Simulation summary

r2SCAN run on ZnInGaO4 [R3m], N on O's site, ordered model, (3 Ga + 1 Zn)-coordinated O site, charge -1 finished: distance from N to Ga (the 3 nearest Ga) = 1.88 Å, stretching force constant between N and Ga (the 3 nearest Ga) = 12.8 eV/Å², distance from N to Zn (the nearest Zn) = 2.25 Å, stretching force constant between N and Zn (the nearest Zn) = 0.4 eV/Å²
PBE0-D3(BJ)/SMD//B3LYP-D4 run on aqueous cleavage of the Si-As bond of Si(OH)3-AsH2 (a cluster model of arsenic-doped silicon) by water, 3 additional explicit water molecules, pure water, associative pathway, not the lowest one found (remark: this method missed its lab check) finished: Gibbs energy barrier at 25 °C (largest rise from the reactants or any minimum reached first) = 71.2 kJ/mol
PBE0-D3(BJ) on r2SCAN+rVV10 geometries run on SiO2 (amorphous, low density), reaction Si-O + HF → Si-F + H-O of one molecule with one Si-O bond, for one representative 1.62 Å Si–O bond, attacked Si coordinated by 4 O, leaving O by 2 Si, Si–O–Si angle 125° (remark: the glass is a bond-switching model) finished: computed gap of the cell at Γ (before the molecule comes) = 8.24 eV, computed gap of the cell at Γ (with the molecule beside it, before it reacts) = 8.23 eV
RPBE-D3//r2SCAN+rVV10 run on SiHCl3 adsorbed on clean Ge(100)-(2×2), primitive cell, buckled dimers, molecularly adsorbed at 0.78 per nm² (remark: the same calculation in r2SCAN+rVV10 missed its lab check; at best metastable, as a reacted form is lower in r2SCAN+rVV10) finished: adsorption energy (negative if bound) = -0.34 eV
PBEsol run on orthorhombic Co1 P1 Zr1 [No. 62], geometry optimized at the r²SCAN level, axis convention b < a < c finished: ballistic conductance per area (across the (001) plane) = 0.0640 ×10¹⁵ S/m², ballistic conductance per area (across the (100) plane) = 0.0503 ×10¹⁵ S/m², ballistic conductance per area (across the (010) plane) = 0.0774 ×10¹⁵ S/m², ballistic conductance per area (across the (110) plane) = 0.0724 ×10¹⁵ S/m², ballistic conductance per area (across the (101) plane) = 0.0605 ×10¹⁵ S/m², ballistic conductance per area (across the (011) plane) = 0.0753 ×10¹⁵ S/m²
harmonic transition-state theory on RPBE//rev-vdW-DF2 run on BH2Br* → BHBr* + H* on Mo(321) finished: log10 of the forward rate constant in s⁻¹ (200 °C) = 8.8, log10 of the forward rate constant in s⁻¹ (300 °C) = 9.6, log10 of the forward rate constant in s⁻¹ (400 °C) = 10.1, log10 of the backward rate constant in s⁻¹ (300 °C, per site at unit coverages) = 8.4, log10 of the reaction probability per collision from the gas (300 °C) = 0.0
scalar-relativistic Hartree-Fock run on isolated neutral O–K atom pair, lowest electronic state found, classical scattering, repulsive part of the potential, vs. center-of-mass energy (remark: not checked against measurements) finished: momentum-transfer cross section (at 100 eV) = 2.11 Å², momentum-transfer cross section (at 300 eV) = 1.23 Å², momentum-transfer cross section (at 1000 eV) = 0.549 Å², momentum-transfer cross section (at 3000 eV) = 0.217 Å²
scalar-relativistic r2SCAN run on an isolated pair of neutral Cl and Cu atoms, lowest electronic state found, the interaction energy over the bare nuclei's repulsion (remark: not checked against measurements) finished: screening function (1.1 Å apart) = 0.00567, screening function (1.2 Å apart) = 0.00370, screening function (1.3 Å apart) = 0.00223, screening function (1.4 Å apart) = 0.00114, screening function (1.5 Å apart) = 0.000352, screening function (1.6 Å apart) = -0.000204
r2SCAN-D4//PBE0-D3(BJ) run on gas-phase reaction AsH2(NCO) → AsH2 + NCO (remark: not checked against measurements) finished: bond dissociation enthalpy at 298 K = 297.1 kJ/mol
ωB97X-D3(BJ) run on gas-phase ligand exchange between ZrF4 and Si2H6 to form ZrHF3 and SiH3SiH2F finished: activation entropy at 298 K and 1 bar (from separated reactants, singlet path) = -154.9 J/(mol K), zero-point contribution to the activation enthalpy (from separated reactants, singlet path) = 6.9 kJ/mol
RPBE at r2SCAN's lattice run on diamond cubic elemental silicon, (B_Si–As_Si) defect complex, charge 0, C3v symmetry, local vibrational mode: the highest of 2, 2-fold degenerate finished: harmonic wavenumber (64-site cell, one k-point) = 628 cm-1
HSE06 run on monoclinic zirconium(IV) oxide, point defect Cu_Zr, charge state +1, total spin 1, approximate point group C1 (remark: a lower, rearranged state exists) finished: net spin on all the Cu atoms = 0.01 electrons, net spin on all the O atoms = 2.05 electrons, net spin on all the Zr atoms = -0.06 electrons
B2GP-PLYP-D3(BJ)//ωB97X-D3(BJ) run on the gas-phase dissociative ionization e⁻ + RuI(CO)3 → RuI(CO)2 + CO⁺ + 2 e⁻ (remark: not checked against measurements) finished: thermochemical threshold energy at 0 K = 15.42 eV
r2SCAN-D4//ωB97X-D3(BJ) run on splitting of VH(g) into atomic vanadium and atomic hydrogen (remark: not checked against measurements; a ground state's spin is unsure) finished: bond dissociation energy at 0 K = 3.06 eV
ωB97M-V//ωB97X-D3(BJ) run on the gas-phase dissociation Ni(CO)2(PMe3)⁺ → Ni(CO)(PMe3) + CO⁺ (remark: not checked against measurements; the double hybrid and the other functionals disagree) finished: dissociation energy at 0 K = 9.16 eV
RPBE//rev-vdW-DF2 run on the reaction Ti(N(CH3)2)Cl2* → TiCl2* + N(CH3)2* on Si-terminated C54-TiSi2(111) finished: activation barrier from the adsorbed reactant = 0.46 eV
ωB97X-D3(BJ) run on gaseous Co(allyl)(CO)3, name: (allyl)tricarbonylcobalt finished: zero-point energy = 2.653 eV
r2SCAN run on phosphorus substituting for nickel at the Σ9 (221)[1-10] symmetric tilt grain boundary in CsCl-type NiAl, 0.74 nm² per solute atom (remark: not checked against measurements) finished: segregation energy from a substitutional site in bulk NiAl (negative if bound) (most stable site) = -1.77 eV
a collision-limit estimate on r2SCAN-D4//PBE0-D3(BJ) with Lindemann falloff run on gas-phase reaction Si2H6 → 2 SiH3 (remark: not checked against measurements) finished: log10 of an upper bound on the rate constant in s⁻¹ (300 °C, in 100 Pa of N2) = -9.6
transition-state theory on RPBE//r2SCAN+rVV10 run on clean Ge(001) 2×1, reaction Al (adatom) + Ge (top layer) → Al (top layer) + Ge (adatom) (an adatom's exchange into the top layer), periodic surface cell, 2.56 nm² (remark: not checked against measurements) finished: log10 of the rate constant of crossing the barrier in s⁻¹ (300 °C) = 9.3, log10 of the rate constant of crossing the barrier in s⁻¹ (400 °C) = 9.8, log10 of the rate constant of crossing the barrier in s⁻¹ (500 °C) = 10.2
r2SCAN-D4//PBE0-D3(BJ) run on gas-phase reaction Y(iPr)3 → YH(iPr)2 + propene (remark: not checked against measurements) finished: reaction enthalpy at 298 K = 102.8 kJ/mol
r2SCAN run on orthorhombic Cu4 Ge4 Sc3 [No. 71], r2SCAN-optimized geometry with lattice parameters a < b < c finished: ballistic conductance per area (across the (001) plane) = 0.179 ×10¹⁵ S/m², ballistic conductance per area (across the (100) plane) = 0.291 ×10¹⁵ S/m², ballistic conductance per area (across the (010) plane) = 0.252 ×10¹⁵ S/m², ballistic conductance per area (across the (110) plane) = 0.297 ×10¹⁵ S/m², ballistic conductance per area (across the (101) plane) = 0.285 ×10¹⁵ S/m², ballistic conductance per area (across the (011) plane) = 0.250 ×10¹⁵ S/m²
rev-vdW-DF2//r2SCAN+rVV10 run on NMe3 adsorbed on amorphous Si3N4 with 4.3 NH2 and 4.3 NH per nm², molecularly adsorbed at 0.86 per nm² (remark: not checked against measurements; one small patch, and a learned potential made the glass; the surface is metastable, as it has a lower form) finished: adsorption energy (negative if bound) = -0.50 eV
LAK on r2SCAN geometries run on amorphous indium gallium zinc oxide with an atomic ratio of In:Ga:Zn = 1:2:1, O atom (bonded to 3 In and 1 Ga; 3.71 Å from the defect) at interstitial H (charge +1; as a hydroxyl; nearest metals In at 2.5 Å, Ga at 2.5 Å, In at 2.6 Å, Ga at 3.0 Å and Ga at 3.0 Å) (remark: such values missed their lab check; a learned potential made the glass; includes a lasting rearrangement of the glass) finished: quadrupole coupling C_Q of ¹⁷O = -1.99 MHz
ωB97M-V//r2SCAN+rVV10 run on H-terminated Si0.75Ge0.25(001)-(2×1) at the in-plane lattice parameter of Si (−1.0% strain), reaction Si3H8(g) + H* → SiH3* + Si2H6(g) (exchange with a surface group; the molecule's Si atom gives one of its own H atoms to the leaving group, and takes the surface's) at a surface Si atom, periodic surface cell, 2.36 nm² (remark: not checked against measurements; one random arrangement of the alloy) finished: activation barrier (from the adsorbed state) = 2.06 eV, transition-state energy (relative to the separated reactants) = 1.45 eV, reverse barrier (from the adsorbed products) = 2.06 eV, overall barrier (largest rise from any state to a later one, desorption included) = 2.06 eV
LDA run on perovskite CaTiO3 with 6 Y for Ca and 6 Al for Ti in 8 formula units, one quasi-random cell, stress-free, space group Pm, pseudocubic axes a ≤ b ≤ c, single domain at 0 K and fixed strain (remark: the same calculation in r2SCAN+rVV10 missed its lab check; the perovskite cell's tilts and polarity may come from its cation order; r2SCAN+rVV10 overestimates undoped CaTiO3's permittivity) finished: lowest principal static permittivity = 18.5, middle principal static permittivity = 20.8, highest principal static permittivity = 23.1
HSE06 on r2SCAN+rVV10 geometries run on unsupported (010) nanosheet comprising 6 cationic layers of m-HfO2 (P21/c), in-plane lattice constants optimized, areas taken before relaxation, unpassivated (remark: not checked against measurements; the k-mesh can miss a band edge) finished: electron affinity (from the bulk band edge, mean of both faces) = 3.35 eV
scalar-relativistic r2SCAN run on an isolated pair of neutral Ni and Cd atoms, lowest electronic state found, relative to the separate atoms (remark: not checked against measurements) finished: interaction energy (0.3 Å apart) = 8462.6 eV, interaction energy (0.35 Å apart) = 5692.3 eV, interaction energy (0.4 Å apart) = 3956.7 eV, interaction energy (0.45 Å apart) = 2851.3 eV, interaction energy (0.5 Å apart) = 2067.2 eV, interaction energy (0.6 Å apart) = 1082.2 eV
HSE06 run on interstitial H in amorphous In-Ga-Zn oxide (In:Ga:Zn = 4:1:1), 174-atom sample no. 2 (remark: a learned potential made the glass; the activation energy is too high, to judge by measurements) finished: long-range migration barrier from the deepest site (charge +1) = 1.27 eV
r2SCAN run on body-centered cubic W0.5V0.5 random alloy midway through 1/2[1-11] slip on the (110) plane, in the absence of segregation (remark: not checked against measurements) finished: generalized stacking fault energy = 1334 mJ/m²
ωB97X-D3(BJ) run on transition structure for formation of WClF5 and BCl2F via gas-phase ligand exchange of WF6 with BCl3, step 2 of the 2-step path with 2S+1 = 1 finished: W-F distance (bond that the reaction breaks) = 2.36 Å, W-F Mayer bond order (bond that the reaction breaks) = 0.22, B-Cl distance (bond that the reaction breaks) = 2.24 Å, B-Cl Mayer bond order (bond that the reaction breaks) = 0.48, W-Cl distance (bond that the reaction forms) = 2.43 Å, W-Cl Mayer bond order (bond that the reaction forms) = 0.80
PBEsol ΔSCF on r2SCAN+rVV10 geometries run on pristine Ru(0001), C atom (in C6H14NSi; bonded to H, N and 2 C; one of 2 alike) of reacted SiH3(NiPr2) (split into C6H14NSi (on Ru) and 3 × H (on Ru)), adsorbed at an areal density of 0.99/nm² (remark: its lab check passed, but had no case like this; other products may be lower; the hole is probably overscreened in this small cell; a charge-transfer final state, so the main line may lie higher) finished: core-level C 1s binding energy (from the Fermi level, calibrated to one measured line) = 285.83 eV